C13H20O6S (space group P-1); r2SCAN+rVV10; number of 3p electrons per sulfur atom in filled states 1.7; occupied S 3p band center relative to the valence band maximum -6.50 eV
Y6Pt2Te3Se (space group C2/m); r2SCAN+rVV10; number of 4d electrons per yttrium atom in filled states 2.0; centroid of the occupied Y 4d PDOS (EF = 0) -2.96 eV; number of 5d electrons per platinum atom in filled states 8.9; centroid of the occupied Pt 5d PDOS (EF = 0) -3.82 eV; number of 5s electrons per tellurium atom in filled states 1.7; centroid of the occupied Te 5s PDOS (EF = 0) -12.12 eV